DFT results

crystal; space group; theory; mean atomic volume [Å³/atom]
Mg2Hg2ZnS5; R3m, #160; HISS+SOC; 23.0